First-principles data

Calculations on orthorhombic ordered TaMo1.5W0.5 [Cmmm] with PET-OMat-S (machine-learned potential) yield a mean atomic volume of 16.5 Å³ per atom.

With r²SCAN+D3(BJ), we obtain for KNaCa2Cl2Br4 [Amm2] an electron effective mass m* of 0.77 mₑ.

Calculations on orthorhombic LaPdCu4 [Cmmm] with PBEsol yield a ΔE_f of -0.31 eV/atom.

Calculations on hexagonal BaPdAs [P-6m2] with AM05 yield a ΔE_f of -0.90 eV/atom.

Calculations on AlB2N3 [Imm2] with PBEsol yield a mean atomic volume of 7.2 Å³ per atom.

Calculations on triclinic selenium monosulfide [P1] ((010)-plane biaxial strain: -1.5%) with r²SCAN+D3(BJ) (remark: doubtful: it relaxed to a cell whose proportions differ from the given one's by over 8%) yield a mean atomic volume of 25.8 Å³ per atom.

With HSE06, we obtain for 2H-silicon carbide (+0.5% uniaxial strain parallel to [11-20]) a calculated smallest direct gap of 5.056 eV. Experimentally, unstrained SiC (3C, F-43m) has a smallest direct gap of 6.0 eV (298 K).

With PBEsol, we obtain for orthorhombic calcium orthostannate [Pbam] (+3% (001) biaxial strain, out-of-plane dimension fixed) (remark: without LO-TO splitting) a highest phonon wavenumber at q = 0 (without LO–TO splitting) of 565 cm-1.